Calculated properties

a-Ga-Zn-O (cation ratio Ga:Zn = 1:5), O atom (bonded to 4 Zn at 1.88 to 2.11 Å), defect-free, melt-quenched sample 2 | r2SCAN (remark: such values missed their lab check; a learned potential made the glass; the sign means little, as η is near 1) | ¹⁷O quadrupole coupling C_Q (eQV_zz/h) 2.01 MHz | quadrupolar asymmetry parameter η_Q 0.91
low-density a-InGaZnO₄ model with ρ = 5.53 g·cm⁻³, O atom (bonded to 2 In and 1 Ga at 1.87 to 2.17 Å), defect-free, melt-quenched sample 4 | HSE06 on r2SCAN geometries (remark: such values missed their lab check; a learned potential made the glass) | ¹⁷O quadrupole coupling C_Q (eQV_zz/h) 3.39 MHz